Crystal & Space group & Functional & Volume [Å³ per atom] \\
\hline
rhombohedral AgCu$_4$Pt$_2$Ru & R$\bar{3}$m & PBEsol & 13.2 \\